Formula & Space group & Case & Functional & Remark & Result \\
\hline
rutile germania & - & S atom occupying an O lattice site & DD-RSH-CAM & - & nearest-neighbour distance d$_{NN}$ of S (neighbour: O), charge +2 1.63 angstrom; S off-site displacement, q = +2 0.56 angstrom; nearest-neighbour distance d$_{NN}$ of S (neighbour: Ge), charge +1 2.17 angstrom; S off-site displacement, q = +1 0.10 angstrom; nearest-neighbour distance d$_{NN}$ of S (neighbour: Ge), charge 0 2.12 angstrom; S off-site displacement, q = 0 0.28 angstrom \\
dysprosia & Ia-3 & S atom occupying an O lattice site & HSE06 hybrid DFT & - & nearest-neighbour distance d$_{NN}$ of S (neighbour: O), charge +6 1.52 angstrom; S off-site displacement, q = +6 2.40 angstrom; nearest-neighbour distance d$_{NN}$ of S (neighbour: O), charge +4 1.61 angstrom; S off-site displacement, q = +4 2.20 angstrom; nearest-neighbour distance d$_{NN}$ of S (neighbour: O), charge +2 1.70 angstrom; S off-site displacement, q = +2 1.34 angstrom \\
cubic perovskite STO & - & S atom occupying an O lattice site & DD-RSH-CAM & - & nearest-neighbour distance d$_{NN}$ of S (neighbour: O), charge +4 1.55 angstrom; S off-site displacement, q = +4 0.09 angstrom; nearest-neighbour distance d$_{NN}$ of S (neighbour: Ti), charge 0 2.26 angstrom; S off-site displacement, q = 0 0.16 angstrom \\
hexagonal La2O3 & P-3m1 & S on O's site, on the 1a site with 6 La + 6 O neighbours at a mean 2.94 Å & DD-RSH-CAM & this charge state isn't settled & nearest-neighbour distance d$_{NN}$ of S (neighbour: O), charge +4 1.61 angstrom; S off-site displacement, q = +4 0.26 angstrom; nearest-neighbour distance d$_{NN}$ of S (neighbour: O), charge +2 1.66 angstrom; S off-site displacement, q = +2 0.06 angstrom; nearest-neighbour distance d$_{NN}$ of S (neighbour: La), charge 0 2.87 angstrom; S off-site displacement, q = 0 0.00 angstrom \\
hafnium orthosilicate & I4$_1$/amd & S atom occupying an O lattice site & HSE06 hybrid DFT & - & nearest-neighbour distance d$_{NN}$ of S (neighbour: O), charge +4 1.61 angstrom; S off-site displacement, q = +4 1.06 angstrom; nearest-neighbour distance d$_{NN}$ of S (neighbour: O), charge +2 1.67 angstrom; S off-site displacement, q = +2 0.78 angstrom; nearest-neighbour distance d$_{NN}$ of S (neighbour: Si), charge 0 1.98 angstrom; S off-site displacement, q = 0 0.10 angstrom \\
rhombohedral LN & R3c & S atom occupying an O lattice site & HSE06 hybrid DFT & - & nearest-neighbour distance d$_{NN}$ of S (neighbour: O), charge +6 1.55 angstrom; S off-site displacement, q = +6 2.22 angstrom; nearest-neighbour distance d$_{NN}$ of S (neighbour: O), charge +2 1.67 angstrom; S off-site displacement, q = +2 0.71 angstrom; nearest-neighbour distance d$_{NN}$ of S (neighbour: Li), charge 0 2.21 angstrom; S off-site displacement, q = 0 0.35 angstrom \\
HZO & P-1 & S atom occupying an O lattice site, an ordered alloy, on the 2i site with 1 Hf + 2 Zr + 1 O neighbours at a mean 2.20 Å & r2SCAN meta-GGA & - & nearest-neighbour distance d$_{NN}$ of S (neighbour: O), charge +6 1.51 angstrom; S off-site displacement, q = +6 1.38 angstrom; nearest-neighbour distance d$_{NN}$ of S (neighbour: O), charge +4 1.65 angstrom; S off-site displacement, q = +4 1.93 angstrom; nearest-neighbour distance d$_{NN}$ of S (neighbour: O), charge +2 1.72 angstrom; S off-site displacement, q = +2 1.37 angstrom \\
C-type yttria & - & S atom occupying an O lattice site & HSE06 hybrid DFT & this charge state isn't settled & nearest-neighbour distance d$_{NN}$ of S (neighbour: O), charge +6 1.52 angstrom; S off-site displacement, q = +6 2.39 angstrom; nearest-neighbour distance d$_{NN}$ of S (neighbour: O), charge +4 1.61 angstrom; S off-site displacement, q = +4 2.20 angstrom; nearest-neighbour distance d$_{NN}$ of S (neighbour: O), charge +2 1.70 angstrom; S off-site displacement, q = +2 1.26 angstrom \\